| compound | symmetry | case | functional | result |
|---|---|---|---|---|
| monoclinic Mo₂SSe₂Te | C2/m | - | rVV10 | cell volume per atom 22.1 A^3/atom |
| Hf2ZrTaS8 | C2/m | sheet, 2 layers | HSE06+D3(BJ) | calculated energy band gap 0.00 eV |
| tetragonal V₂CoPd | P4/mmm | substitutional Ag impurity at the Pd site (Ag_{Pd}), 1 of 8 replaced | r2SCAN meta-GGA | unit-cell parameter a 2.610 Å; cell length c 7.458 Å; average distance from the dopant site to its 12 nearest neighbors 2.726 Å; lattice volume change on a per-atom basis 0.534 % |
| hexagonal Sc₂RhGa₃(101̄0) | P6₃/mmc | film 9.1 angstroms in thickness | GGA-PBEsol | electronic density of states near the Fermi level (within about 0.2 eV) 0.576 states/eV per atom |